| Compound | Space group | System | Method | Remark | Result |
|---|---|---|---|---|---|
| HfC | Fm-3m | Cl trapped at a vacancy of C, Cl next to 6 Hf | r2SCAN+rVV10 on rescaled r2SCAN geometries | not checked against measurements | E$_{b}$ of interstitial Cl to the vacancy (no ZPE, E$_{b}$ > 0 for attraction) 5.46 eV; E$_{b}$(Cl–vacancy) for interstitial Cl (positive = bound, incl. r²SCAN ZPE) 5.46 eV |
| hexagonal Ti$_{2}$AlN | P6$_{3}$/mmc | Cl at a vacancy trap on the Ti sublattice, Cl coordinated by 3 Ti, one Al displaced from its lattice site onto the Ti sublattice | r²SCAN | not checked against measurements | E$_{b}$ of interstitial Cl to the vacancy (no ZPE, E$_{b}$ > 0 for attraction) 2.55 eV; E$_{b}$ of interstitial Cl to the vacancy (with ZPE, E$_{b}$ > 0 for attraction) 2.56 eV |
| trigonal W$_{2}$C (ditungsten carbide) | P$\bar{3}$1m | Cl at a vacancy trap on the C sublattice, lowest-energy C site, Cl coordinated by 6 W and 7 C | r²SCAN | not checked against measurements; includes the vacancy's move to another kind of site | E$_{b}$ of interstitial Cl to the vacancy (no ZPE, E$_{b}$ > 0 for attraction) 0.98 eV; E$_{b}$ of interstitial Cl to the vacancy (with ZPE, E$_{b}$ > 0 for attraction) 0.98 eV |